First-principles data

According to r²SCAN+rVV10, the band of the bend of SiH bonded to Cl and two O (2 modes per cell) at the reacting site after the step O-SiHCl2* + H2O → O-SiHCl(OH)* + HCl (earlier: SiHCl3 binds at O-H and loses Cl as HCl) on amorphous SiO2 with 4.1 OH per nm² (1.5 nm² cell) (remark: not checked against measurements; one small patch, and a learned potential made the glass; the product may have lower forms) has an IR intensity per cell with the field normal to the surface of 33 km/mol.